Simulation summary

Q: What does optB86b-vdW give for a nanosheet of WMoSSe3 [P21/m, #11] (4-layer-thick film)?
A: The electron affinity is 4.0 eV.

Task: estimate the PBEsol result for neutral interstitial gallium in NbGaF6 [P312, #149] (24 atoms per supercell).
Answer: maximum host-atom displacement 0.734 Å

Q: What does rVV10 give for a sheet of ZrSnSe4 [Cmc21] (1 layer)?
A: The hole effective mass mh* harmonically averaged over directions is 0.458 m_e.

Task: estimate the PBEsol result for a neutral Zn interstitial in ZnPo [F-43m] (32-atom cell) (remark: doubtful).
Answer: cell spin magnetic moment 0.249 μB and maximum local spin moment 0.064 μB

Task: estimate the HSE06 result for a neutral indium vacancy (site 1 of 3) in In3GaS4 [Pm, #6] (32 atoms per supercell).
Answer: computed energy of the lowest unoccupied state relative to the highest occupied state 0.968 eV, cell spin magnetic moment 1 μB and maximum local spin moment 0.414 μB

Task: estimate the r2SCAN result for the Sr2SiO4(001) surface [Fddd, #70] (16.1 Å slab).
Answer: computed Eg^dir 4.213 eV

Task: estimate the r2SCAN result for the ZrPdGe(001) surface [Pnma, #62] (7.7 Å slab).
Answer: mean NN distance 2.618 Å, film thickness (nucleus to nucleus) 6.241 Å and closest atom–atom distance 2.536 Å

Task: estimate the PBEsol result for the BaRh2Zn(11-20) surface [R3m, #160] (8.7 Å slab).
Answer: electronic DOS in a window of about ±0.2 eV centered on the Fermi energy 1.017 states/eV per atom

Q: What does rev-vdW-DF2 give for a nanosheet of PbZnSe2 [P63mc, #186] (3-layer-thick film)?
A: The energy of cleavage is 1.2 J/m².

Q: What does rev-vdW-DF2 give for RhSb3S8 [R-3m, #166]?
A: The electronic DOS in a window of about ±0.4 eV centered on the Fermi energy is 0.425 states/eV per atom.

Q: What does PBEsol give for Cd substituting for Ga in Mg2Rh5GaB2 [P4/mbm] (1 in 4)?
A: The electronic DOS in a window of about ±0.4 eV centered on the Fermi energy is 0.309 states/eV per atom.

Task: estimate the SevenNet-l3i5 (machine-learned potential) result for a neutral magnesium vacancy in Ba2Mg2Sb2O [P63/mmc, #194] (42-atom supercell, referenced to the pure elements).
Answer: E_form 1.1 eV